Task: estimate the HSE06 hybrid DFT result for monoclinic RbFeBP$_2$O$_8$(OH) [P2$_1$/c].
Answer: computed least direct gap 4.19 eV

Q: What does r²SCAN+rVV10 give for BaAg2GeSeS3 [Cm]?
A: The electrons per atom (filled shells, Ag 4d) is 9.8, the band centre from the valence band top (filled shells, Ag 4d) is -3.97 eV, the electrons per atom (filled shells, Ba 5p) is 6.0, the band centre from the valence band top (filled shells, Ba 5p) is -13.30 eV, the electrons per atom (filled shells, Ge 4s) is 1.2 and the band centre from the valence band top (filled shells, Ge 4s) is -11.06 eV.

Q: What does r2SCAN meta-GGA give for tetragonal FePd$_4$Zn$_3$ [P4/mmm]?
A: The resistivity times mean free path along worst axis is 16.3 ×10⁻¹⁶ Ω m².

Task: estimate the r2SCAN meta-GGA result for orthorhombic SrCaPtAg [Amm2].
Answer: mean Bader charge (Sr) 1.32 e, mean Bader charge (Ca) 1.38 e, mean Bader charge (Pt) -1.67 e and mean Bader charge (Ag) -1.03 e

Q: What does r2SCAN meta-GGA give for orthorhombic Sr$_2$Pd$_4$In$_5$ [Fmmm]?
A: The unscreened plasma energy of free electrons is 4.48 eV, the least unscreened plasma energy over polarisations is 3.92 eV, the lowest plasmon is 10.89 eV, the plasmonic quality −ε1/ε2 at 633 nm is 0.67, the sunlight absorbed by an opaque piece is 35 % and the daylight through a 10 nm film is 41 %.

Task: estimate the r2SCAN meta-GGA result for tetragonal ScTi$_3$Rh$_{12}$ [P4/mmm].
Answer: nearest neighbours (Ti–Rh) 2.67 Å, nearest neighbours (Rh–Rh) 2.68 Å and nearest neighbours (Sc–Rh) 2.71 Å

Task: estimate the r2SCAN meta-GGA result for orthorhombic Sr$_6$MgPd [Amm2].
Answer: resistivity times mean free path along worst axis 44.4 ×10⁻¹⁶ Ω m² and spin polarisation of current -22 %

Task: estimate the r2SCAN meta-GGA result for the 119Sn Mössbauer effect in monoclinic Sr$_4$PdSn [C2/c].
Answer: isomer shift against CaSnO3 or SnO2 (Sn) 1.94 mm/s, quadrupole splitting (Sn) -0.85 mm/s, field gradient Vzz (Sn) 10.2 ×10²¹ V/m² and field gradient's asymmetry (Sn) 0.10

Task: estimate the HSE06 hybrid DFT result for rhombohedral Li$_3$Pa$_3$ZrSe$_8$ [R$\bar{3}$m].
Answer: computed least direct gap 0.17 eV

Task: estimate the HSE06 hybrid DFT result for LaMgCoGe2 [I-4m2].
Answer: computed band gap 0.0 eV

Q: What does r2SCAN meta-GGA give for KMgHBr2 [P4/mmm]?
A: The hole mass (in the ab plane) is 0.90 m_e and the hole mass (along c) is 1.1 m_e.

Q: What does r²SCAN+rVV10 give for monoclinic Rb$_3$PrTb$_2$Se$_6$ [C2/m]?
A: The hole mass (along a) is 0.54 m_e, the hole mass (along b) is 0.54 m_e and the hole mass (normal to the ab plane) is 3.3 m_e.